First-principles data

Task: estimate the Boltzmann equation in r²SCAN result for ZnAl2SiN4 (P21).
Answer: wave-like tunneling fraction of the lattice thermal conductivity at 300 K from the Boltzmann transport equation with r2SCAN 0.76 %, max-to-min anisotropy ratio of the phonon thermal conductivity at 300 K from r²SCAN BTE calculations 1.38, r2SCAN BTE phonon thermal conductivity κ_ph in the direction of poorest heat conduction at 300 K 46.74 W/m-K, r2SCAN BTE mode-averaged phonon linewidth normalized by frequency at 300 K 0.42 %, isotropic average of the lattice thermal conductivity tensor at 300 K (Boltzmann transport, r2SCAN meta-GGA) 56.60 W/m-K and average lattice thermal conductivity at 300 K for a grain size of 20 nm (r2SCAN) 6.7 W/m-K

Q: What does Boltzmann equation in r²SCAN+rVV10 give for Ba2Ge4Te3Se7 (Cc)?
A: The wave-like tunneling fraction of the lattice thermal conductivity at 300 K from the Boltzmann transport equation with r2SCAN is 50.49 %, the max-to-min anisotropy ratio of the phonon thermal conductivity at 300 K from r²SCAN BTE calculations is 1.10, the r2SCAN BTE phonon thermal conductivity κ_ph in the direction of poorest heat conduction at 300 K is 0.25 W/m-K, the r2SCAN BTE mode-averaged phonon linewidth normalized by frequency at 300 K is 4.43 % and the direction-averaged lattice thermal conductivity κ_L at 300 K from dispersion-corrected r2SCAN is 0.27 W/m-K.

Q: What does Boltzmann equation in r²SCAN+rVV10 give for BeTe (beryllium telluride) (P6_3mc, No. 186)?
A: The wave-like tunneling fraction of the lattice thermal conductivity at 300 K from the Boltzmann transport equation with r2SCAN is 0.25 %, the max-to-min anisotropy ratio of the phonon thermal conductivity at 300 K from r²SCAN BTE calculations is 1.60, the minimum over directions of the lattice thermal conductivity (LTC) at 300 K using r²SCAN with a dispersion correction is 38.8 W/m-K, the r2SCAN BTE mode-averaged phonon linewidth normalized by frequency at 300 K is 0.21 % and the isotropic average of the lattice thermal conductivity tensor at 300 K (Boltzmann transport, r2SCAN meta-GGA) is 54.43 W/m-K.

Q: What does Boltzmann equation in r²SCAN+rVV10 give for Mg3HgSe4 (P-43m)?
A: The wave-like tunneling fraction of the lattice thermal conductivity at 300 K from the Boltzmann transport equation with r2SCAN is 3.83 %, the max-to-min anisotropy ratio of the phonon thermal conductivity at 300 K from r²SCAN BTE calculations is 1.00, the r2SCAN BTE phonon thermal conductivity κ_ph in the direction of poorest heat conduction at 300 K is 3.04 W/m-K, the r2SCAN BTE mode-averaged phonon linewidth normalized by frequency at 300 K is 1.81 %, the isotropic average of the lattice thermal conductivity tensor at 300 K (Boltzmann transport, r2SCAN meta-GGA) is 3.04 W/m-K and the average lattice thermal conductivity at 300 K for a grain size of 50 nm (r2SCAN+rVV10) is 1.9 W/m-K.

Q: What does Boltzmann equation in r²SCAN give for Mg6Cd2SeS7 (P-4m2, No. 115)?
A: The wave-like tunneling fraction of the lattice thermal conductivity at 300 K from the Boltzmann transport equation with r2SCAN is 2.45 %, the lattice thermal conductivity anisotropy κ_max/κ_min at 300 K (r2SCAN) is 3.1, the κ_lat along the lowest-conductivity axis (T = 300 K, r²SCAN) is 3.55 W/m-K, the mean phonon Γ/ω (r2SCAN, 300 K) is 1.1 % and the isotropic average of the lattice thermal conductivity tensor at 300 K (Boltzmann transport, r2SCAN meta-GGA) is 8.53 W/m-K.

Q: What does Boltzmann equation in r²SCAN give for Li2Cd3Cl8 (C2/m)?
A: The wave-like tunneling fraction of the lattice thermal conductivity at 300 K from the Boltzmann transport equation with r2SCAN is 14.00 %, the max-to-min anisotropy ratio of the phonon thermal conductivity at 300 K from r²SCAN BTE calculations is 1.71, the r2SCAN BTE phonon thermal conductivity κ_ph in the direction of poorest heat conduction at 300 K is 1.04 W/m-K, the r2SCAN BTE mode-averaged phonon linewidth normalized by frequency at 300 K is 5.50 % and the Tr(κ_L)/3 (r2SCAN, T = 300 K) is 1.5 W/m-K.

Q: What does Boltzmann equation in r²SCAN give for Cu3PSe3S (Cm, No. 8)?
A: The wave-like tunneling fraction of the lattice thermal conductivity at 300 K from the Boltzmann transport equation with r2SCAN is 3.86 %, the max-to-min anisotropy ratio of the phonon thermal conductivity at 300 K from r²SCAN BTE calculations is 1.22, the r2SCAN BTE phonon thermal conductivity κ_ph in the direction of poorest heat conduction at 300 K is 2.58 W/m-K, the r2SCAN BTE mode-averaged phonon linewidth normalized by frequency at 300 K is 4.04 % and the isotropic average of the lattice thermal conductivity tensor at 300 K (Boltzmann transport, r2SCAN meta-GGA) is 2.87 W/m-K.

Q: What does Boltzmann equation in r²SCAN give for AlSbO4 (I41md)?
A: The wave-like tunneling fraction of the lattice thermal conductivity at 300 K from the Boltzmann transport equation with r2SCAN is 1.75 %, the max-to-min anisotropy ratio of the phonon thermal conductivity at 300 K from r²SCAN BTE calculations is 1.11, the r2SCAN BTE phonon thermal conductivity κ_ph in the direction of poorest heat conduction at 300 K is 28.42 W/m-K, the r2SCAN BTE mode-averaged phonon linewidth normalized by frequency at 300 K is 0.74 % and the isotropic average of the lattice thermal conductivity tensor at 300 K (Boltzmann transport, r2SCAN meta-GGA) is 29.50 W/m-K.

Q: What does Boltzmann equation in r²SCAN give for BaSrHgGe (P4/nmm, No. 129)?
A: The wave-like tunneling fraction of the lattice thermal conductivity at 300 K from the Boltzmann transport equation with r2SCAN is 15.71 %, the max-to-min anisotropy ratio of the phonon thermal conductivity at 300 K from r²SCAN BTE calculations is 1.23, the r2SCAN BTE phonon thermal conductivity κ_ph in the direction of poorest heat conduction at 300 K is 0.55 W/m-K, the r2SCAN BTE mode-averaged phonon linewidth normalized by frequency at 300 K is 4.95 % and the Tr(κ_L)/3 (r2SCAN, T = 300 K) is 0.64 W/m-K.

Task: estimate the Boltzmann equation in r²SCAN+rVV10 result for Zn2AuInSn2Te8 (P222, No. 16).
Answer: wave-like tunneling fraction of the lattice thermal conductivity at 300 K from the Boltzmann transport equation with r2SCAN 7.71 %, max-to-min anisotropy ratio of the phonon thermal conductivity at 300 K from r²SCAN BTE calculations 1.22, r2SCAN BTE phonon thermal conductivity κ_ph in the direction of poorest heat conduction at 300 K 0.97 W/m-K, r2SCAN BTE mode-averaged phonon linewidth normalized by frequency at 300 K 2.01 % and isotropic average of the lattice thermal conductivity tensor at 300 K (Boltzmann transport, r2SCAN meta-GGA) 1.07 W/m-K

Q: What does Boltzmann equation in r²SCAN+rVV10 give for InGa3S4 (Cmce, No. 64)?
A: The wave-like tunneling fraction of the lattice thermal conductivity at 300 K from the Boltzmann transport equation with r2SCAN is 1.00 %, the r2SCAN+rVV10 anisotropy ratio (max/min) of the lattice thermal conductivity at 300 K is 8.6, the minimum over directions of the lattice thermal conductivity (LTC) at 300 K using r²SCAN with a dispersion correction is 1.98 W/m-K, the mode-averaged phonon linewidth normalized by frequency at 300 K in r2SCAN with van der Waals corrections is 0.6 % and the isotropic average of the lattice thermal conductivity tensor at 300 K (Boltzmann transport, r2SCAN meta-GGA) is 11.79 W/m-K.

Task: estimate the Boltzmann equation in r²SCAN+rVV10 result for Sn5TeS4 (Cmc2_1, No. 36).
Answer: wave-like tunneling fraction of the lattice thermal conductivity at 300 K from the Boltzmann transport equation with r2SCAN 7.92 %, r2SCAN BTE mode-averaged phonon linewidth normalized by frequency at 300 K 2.66 % and isotropic average of the lattice thermal conductivity tensor at 300 K (Boltzmann transport, r2SCAN meta-GGA) 1.66 W/m-K